First-principles data

compound	symmetry	functional	remark	result	lab value
Ba$_{2}$GaTiS$_{5}$	Cmc2$_{1}$, orthorhombic	r2SCAN+rVV10	-	spontaneous polarization P$_{s}$ 32.6 μC/cm²; barrier height for polarisation switching, upper bound 152 meV per atom; polar well depth ΔE per atom (upper bound) 152 meV per atom; upper bound on the ideal switching field 73.4 MV/cm; excess energy of the non-polar reference phase over the polar crystal 152 meV per atom	-
SrMg2V2O8	I41cd	DFT (r2SCAN)	-	spontaneous polarization P$_{s}$ 7.9 μC/cm²; barrier height for polarisation switching, upper bound 1.0 meV per atom; polar well depth ΔE per atom (upper bound) 1.0 meV per atom; upper bound on the ideal switching field 2.7 MV/cm; excess energy of the non-polar reference phase over the polar crystal 1.0 meV per atom	-
SrTiO$_{3}$	P4mm, tetragonal	DFT (r2SCAN)	-	spontaneous polarization P$_{s}$ 18.6 μC/cm²; barrier height for polarisation switching, upper bound 0.2 meV per atom; polar well depth ΔE per atom (upper bound) 0.2 meV per atom; excess energy of the non-polar reference phase over the polar crystal 0.2 meV per atom	-
Ge2Nb2O7	P21	DFT (r2SCAN)	-	spontaneous polarization P$_{s}$ 34.6 μC/cm²; barrier height for polarisation switching, upper bound 59.7 meV per atom; polar well depth ΔE per atom (upper bound) -3.8 meV per atom; upper bound on the ideal switching field 137 MV/cm; excess energy of the non-polar reference phase over the polar crystal 11.8 meV per atom	-
Rb$_{2}$ZnBr$_{4}$	Pnma, orthorhombic	r2SCAN+rVV10	-	spontaneous polarization P$_{s}$ 0.0 μC/cm²	-
SmZrF$_{7}$	P2$_{1}$, monoclinic	DFT (r2SCAN)	4f levels left out	spontaneous polarization P$_{s}$ 0.0 μC/cm²; barrier height for polarisation switching, upper bound 1.1 meV per atom; polar well depth ΔE per atom (upper bound) 1.1 meV per atom; excess energy of the non-polar reference phase over the polar crystal 1.1 meV per atom	-
Ca3In2O6	Pmc21	DFT (r2SCAN)	-	spontaneous polarization P$_{s}$ 45.2 μC/cm²; barrier height for polarisation switching, upper bound 54.3 meV per atom; polar well depth ΔE per atom (upper bound) 3.6 meV per atom; upper bound on the ideal switching field 58.7 MV/cm; excess energy of the non-polar reference phase over the polar crystal 3.6 meV per atom	-
Bi6Cr2O15	Ccc2	DFT (r2SCAN)	-	spontaneous polarization P$_{s}$ 41.5 μC/cm²; barrier height for polarisation switching, upper bound 36.2 meV per atom; polar well depth ΔE per atom (upper bound) 36.2 meV per atom; upper bound on the ideal switching field 13.8 MV/cm; excess energy of the non-polar reference phase over the polar crystal 36.2 meV per atom	-
ZnTi$_{2}$O$_{2}$(PO$_{4}$)$_{2}$	Fdd2, orthorhombic	DFT (r2SCAN)	-	spontaneous polarization P$_{s}$ 12.6 μC/cm²; barrier height for polarisation switching, upper bound 49.7 meV per atom; polar well depth ΔE per atom (upper bound) 42.5 meV per atom; upper bound on the ideal switching field 131 MV/cm; excess energy of the non-polar reference phase over the polar crystal 42.5 meV per atom	-
AgRhS$_{2}$	R3m, rhombohedral	DFT (r2SCAN)	-	spontaneous polarization P$_{s}$ 13.2 μC/cm²; barrier height for polarisation switching, upper bound 63.1 meV per atom; polar well depth ΔE per atom (upper bound) -38.1 meV per atom; upper bound on the ideal switching field 137 MV/cm; excess energy of the non-polar reference phase over the polar crystal -38.1 meV per atom	-
CrPS$_{4}$	C2/m, monoclinic	r2SCAN+rVV10	-	spontaneous polarization P$_{s}$ 0.0 μC/cm²	-
BaAg$_{2}$Nb$_{2}$O$_{7}$	Imm2, orthorhombic	DFT (r2SCAN)	-	spontaneous polarization P$_{s}$ 35.0 μC/cm²; barrier height for polarisation switching, upper bound 10.5 meV per atom; polar well depth ΔE per atom (upper bound) 7.5 meV per atom; upper bound on the ideal switching field 11.9 MV/cm; excess energy of the non-polar reference phase over the polar crystal 7.5 meV per atom	-
MgAlON	Pca21	DFT (r2SCAN)	-	spontaneous polarization P$_{s}$ 108 μC/cm²; barrier height for polarisation switching, upper bound 72.1 meV per atom; polar well depth ΔE per atom (upper bound) 50.0 meV per atom; upper bound on the ideal switching field 31.0 MV/cm; excess energy of the non-polar reference phase over the polar crystal 51.1 meV per atom	-
monoclinic Na$_{3}$FeF$_{6}$	-	r2SCAN+U	-	spontaneous polarization P$_{s}$ 0.0 μC/cm²	-
BaCaZnAs2	Cmc21	r2SCAN+rVV10	-	spontaneous polarization P$_{s}$ 17.3 μC/cm²; barrier height for polarisation switching, upper bound 34.8 meV per atom; polar well depth ΔE per atom (upper bound) 34.8 meV per atom; upper bound on the ideal switching field 18.6 MV/cm; excess energy of the non-polar reference phase over the polar crystal 34.8 meV per atom	-
YBiMg2O6	R3	DFT (r2SCAN)	-	spontaneous polarization P$_{s}$ 78.5 μC/cm²; barrier height for polarisation switching, upper bound 122 meV per atom; polar well depth ΔE per atom (upper bound) 24.3 meV per atom; upper bound on the ideal switching field 70.6 MV/cm; excess energy of the non-polar reference phase over the polar crystal 24.3 meV per atom	-
HgCd$_{2}$S$_{3}$	Cmc2$_{1}$, orthorhombic	r2SCAN+rVV10	-	spontaneous polarization P$_{s}$ 52.9 μC/cm²; barrier height for polarisation switching, upper bound 80.8 meV per atom; polar well depth ΔE per atom (upper bound) 80.8 meV per atom; upper bound on the ideal switching field 19.4 MV/cm; excess energy of the non-polar reference phase over the polar crystal 80.8 meV per atom	-
Ag$_{2}$ZnI$_{4}$	Pmn2$_{1}$, orthorhombic	r2SCAN+rVV10	-	spontaneous polarization P$_{s}$ 24.4 μC/cm²; barrier height for polarisation switching, upper bound 64.8 meV per atom; polar well depth ΔE per atom (upper bound) 64.8 meV per atom; upper bound on the ideal switching field 28.1 MV/cm; excess energy of the non-polar reference phase over the polar crystal 64.8 meV per atom	-
NaNbO3	R3c	DFT (r2SCAN)	-	spontaneous polarization P$_{s}$ 57.3 μC/cm²; barrier height for polarisation switching, upper bound 10.9 meV per atom; polar well depth ΔE per atom (upper bound) 10.9 meV per atom; upper bound on the ideal switching field 3.9 MV/cm; excess energy of the non-polar reference phase over the polar crystal 10.9 meV per atom	NaNbO3 (Pbcm): spontaneous polarisation 11.7 μC/cm²
BaSrMgAsP	Cmc2$_{1}$, orthorhombic	r2SCAN+rVV10	-	spontaneous polarization P$_{s}$ 14.4 μC/cm²; barrier height for polarisation switching, upper bound 67.0 meV per atom; polar well depth ΔE per atom (upper bound) 67.0 meV per atom; upper bound on the ideal switching field 42.5 MV/cm; excess energy of the non-polar reference phase over the polar crystal 67.0 meV per atom	-
BaCaZnP$_{2}$	Cmc2$_{1}$, orthorhombic	r2SCAN+rVV10	-	spontaneous polarization P$_{s}$ 16.6 μC/cm²; barrier height for polarisation switching, upper bound 32.3 meV per atom; polar well depth ΔE per atom (upper bound) 32.3 meV per atom; upper bound on the ideal switching field 19.4 MV/cm; excess energy of the non-polar reference phase over the polar crystal 32.3 meV per atom	-
CaBi2SnO6	R3	DFT (r2SCAN)	-	spontaneous polarization P$_{s}$ 102 μC/cm²; barrier height for polarisation switching, upper bound 157 meV per atom; polar well depth ΔE per atom (upper bound) 2.7 meV per atom; upper bound on the ideal switching field 61.6 MV/cm; excess energy of the non-polar reference phase over the polar crystal 2.7 meV per atom	-
SrZnO$_{2}$	Pna2$_{1}$, orthorhombic	DFT (r2SCAN)	-	spontaneous polarization P$_{s}$ 60.1 μC/cm²; barrier height for polarisation switching, upper bound 32.5 meV per atom; polar well depth ΔE per atom (upper bound) 23.8 meV per atom; upper bound on the ideal switching field 32.1 MV/cm; excess energy of the non-polar reference phase over the polar crystal 23.8 meV per atom	-
Ba$_{2}$NdAlO$_{5}$	P2$_{1}$, monoclinic	DFT (r2SCAN)	4f levels left out	spontaneous polarization P$_{s}$ 5.8 μC/cm²; barrier height for polarisation switching, upper bound 4.7 meV per atom; polar well depth ΔE per atom (upper bound) 4.7 meV per atom; upper bound on the ideal switching field 12.1 MV/cm; excess energy of the non-polar reference phase over the polar crystal 4.7 meV per atom	-